Simulation summary

Q: What does PBEsol give for Co2FeGe2 in #51?
A: The D(E) averaged from about 0.4 eV below to about 0.4 eV above EF is 0.874 states/eV per atom, the spin polarization around the Fermi energy is -28.91 %, the arithmetic mean of the Voigt and Reuss shear moduli is 89.19 GPa, the Young's modulus (Voigt–Reuss–Hill average) is 231.1 GPa, the maximum site-projected spin moment is 2.185 μ_B and the isotropic Poisson ratio (VRH) is 0.295.

Task: estimate the HSE06 result for InZnScLa in #131.
Answer: D(E) averaged from about 0.4 eV below to about 0.4 eV above EF 0.675 states/eV per atom and highest zone-center phonon frequency of the computed cell 182.9 cm⁻¹